Calculated properties

PET-OMat-S (machine-learned potential) run on LaMnGe (space group P4/nmm), In replacing Ge, 1 in 8 finished: substitution energy = 1.31 eV
PET-OMat-S (machine-learned potential) run on ordered InP0.5As0.375Sb0.125 (space group P3m1), S replacing As (site 3 of 3), 1 in 9 finished: substitution energy = -0.37 eV